First-principles data

Al₇N₂P₄As (space group R3m) was studied in HSE06, where its calculated band gap equals 0.4 eV.
Sr₃CaSb₈ (space group Cm) was studied in PBEsol, where its mean distance from Sr to its 10 nearest neighbours equals 3.438 Å and its mean distance from Ca to its 10 nearest neighbours equals 3.393 Å.
Within r²SCAN, ZrAg4 (space group I4/m) is found to have a volume of 18 Å³/atom.
NbRhCu₄ (space group F4̄3m) (pressure: 6 GPa) was studied in HSE12 (remark: without LO-TO splitting), where its highest zone-center phonon frequency equals 401 cm-1.
Within vdW-DF-C09, CaMgSe₂ (space group R3̄m) is found to have a lowest optical phonon at the zone centre (negative if imaginary) of 120.8 cm⁻¹.
HfTiSnO₆ (space group P312) was studied in LDA, where its calculated band gap equals 2.0 eV.
Within MACE-MPA-0 (machine-learned potential), Sc₂Au₄ZnGa (space group P4/mmm) (remark: without LO-TO splitting) is found to have a highest zone-center phonon frequency of 187 cm-1.
Within optPBE-vdW, Ga₂Al₃O₈ (space group C2/m) is found to have a formation energy of -2.6 eV/atom.